| crystal | space group | functional | remark | density of states N(E) averaged over approximately E_F ± 0.4 eV [states/eV per atom] |
|---|---|---|---|---|
| Na3In | I4/mmm | GGA-PBEsol | - | 0.487 |
| Zr2TaSi9C12 | P31m | GGA-PBEsol | doubtful | 0.173 |